{"compound": "free-standing (111) slab of monoclinic (P21/c) Hf0.5Zr0.5O2 with 6 cation layers", "system": "Hf and Zr in alternate planes, bare, doped with 1 La for Hf and 1 interstitial H per 49 Å² cell, dopants in the outermost cation layer", "method": "r²SCAN on r²SCAN+rVV10 geometries", "remark": "the same calculation in r2SCAN+rVV10 missed its lab check", "segregation energy from the film's middle (negative if favorable) [eV per La]": -2.789}
{"compound": "a free-standing (111) film of 6 cation layers cut from polar orthorhombic (Pca21) ZrO2", "system": "polar axis c, with 1 × (OH⁻ added on the positive face and H⁺ added on the negative face), doped with 2 La for Zr and 1 O vacancy per 46 Å² cell, dopants in the outermost cation layer at the polarization's positive face", "method": "r²SCAN+rVV10", "remark": "this method missed its lab check; the doped film is only metastable with the dopants in the middle", "segregation energy from the film's middle (negative if favorable) [eV per La]": -1.445}